Simulation summary

TaCs₂SCl₅ (space group I4mm, #107) | hybrid DFT (HSE06) | calculated band gap: 3.45 eV
CuScSi (space group P6̄2m, #189), lattice parameters set to ScRuSi values | DFT (LDA) | calculated band gap: 0.00 eV
Mg₄Hg₂S₃Se₃ (space group P3m1, #156) | GW (G0W0 from r2SCAN) | calculated band gap: 1.95 eV
TaTiMo2Si4 (space group Pm) | HISS | calculated band gap: 0.00 eV
ZnKRbO₂ (space group I4mm, #107) | DSH+SOC | calculated band gap: 5.40 eV
HfO2 (space group Pmn21), +2.25% shear strain between [100] and [010] | GW (G0W0 from LDA) | calculated band gap: 5.60 eV; vs observed: unstrained HfO2 (monoclinic, P21/c): band gap 6.0 eV (approximate)
WZrTa₂C₂ (space group P3m1, #156), lattice parameters set to Ta₂NbWC₂ values | hybrid DFT (HSE06) | calculated band gap: 0.00 eV
GaMn₂Si (space group Cmmm, #65) | hybrid DFT (HSE06) | calculated band gap: 0.00 eV
Cd3In3P3SeS2 (space group Cm) | hybrid DFT (HSE06) | calculated band gap: 1.47 eV
Zn2WMoN4 (space group P-6m2) | SCAN | calculated band gap: 0.40 eV
L12 Ir₃Ti (space group Pm3̄m, #221), (111) biaxial strain, ε = -2% | hybrid DFT (HSE06) | calculated band gap: 0.00 eV
Zn₂CdMgS₃Se (space group Cm, #8) | revTPSS | calculated band gap: 1.89 eV
Ta₂TiBaO₈ (space group C2/m, #12) | hybrid DFT (HSE06) | calculated band gap: 4.66 eV
Mn₂N (dimanganese nitride) (space group P6₃/mmc, #194) | TPSS | calculated band gap: 0.00 eV
In₂Se₅S (space group P1, #1), +1% axial strain in the [001] direction | rSCAN | calculated band gap: 0.82 eV
AlB₄Sb₅ (space group R3m, #160) | DFT (LDA) | calculated band gap: 0.00 eV